DFT results

tetradymite-type Sb$_2$SeTe$_2$ in R-3m, aluminum atom occupying an antimony lattice site, 1 in 14 | optB88-vdW (remark: doubtful: it includes the strain energy of another functional's geometry) | substitutional energy -0.99 eV
Nb$_2$Mn$_3$Pt in P6$_3$/mmc, palladium atom occupying a platinum lattice site, 1 in 6 | r2SCAN meta-GGA | substitutional energy 1.07 eV
Fe$_2$Co$_3$Ni$_3$ in P-4m2, molybdenum atom occupying an iron lattice site (next to 8 Co and 4 Ni), 1 in 8 | DFT (PBEsol) | substitutional energy 0.23 eV
Hf$_2$Nb$_3$C$_5$ in C2/m, titanium atom occupying a niobium lattice site (site 1 of 2), 1 in 9 | SevenNet-l3i5 (machine-learned potential) | substitutional energy -0.61 eV
Hf2ZrAl in P4/mmm, Pb substituting for Al, 1 in 8 | vdW-DF-cx (remark: doubtful: it includes the strain energy of another functional's geometry) | substitutional energy 0.79 eV
SC16 GaAs in Pa-3, Mg substituting for Ga, 1 in 16 | BEEF-vdW (remark: doubtful: it includes the strain energy of another functional's geometry) | substitutional energy -0.13 eV
sinoite (disilicon dinitride oxide), cadmium atom occupying a silicon lattice site, 1 in 16 | mBEEF (remark: doubtful: it includes the strain energy of another functional's geometry) | substitutional energy 9.34 eV
Sc2RhGa3 in P63/mmc, Cd substituting for Ga, 1 in 18 | r2SCAN meta-GGA | substitutional energy 1.10 eV
In$_4$Ga$_4$As$_3$Sb$_5$ in Pmm2, sulfur atom occupying an antimony lattice site (site 2 of 5), 1 in 10 | PET-OMat-S (machine-learned potential) | substitutional energy -0.40 eV
Hf$_3$Si$_2$ in P4/mbm, gallium atom occupying a hafnium lattice site (4-fold site), 1 in 18 | HSE06 hybrid DFT (remark: doubtful: it includes the strain energy of another functional's geometry) | substitutional energy 1.39 eV
Bi2TeO5 in Aem2, Zr substituting for Bi (3-fold site), 1 in 8 | DFT-LDA (remark: doubtful: it includes the strain energy of another functional's geometry) | substitutional energy -5.32 eV
Y$_6$As$_5$S in C2/m, lanthanum atom occupying an yttrium lattice site (site 2 of 2), 1 in 18 | HSE06 hybrid DFT (remark: doubtful: it includes the strain energy of another functional's geometry) | substitutional energy 0.15 eV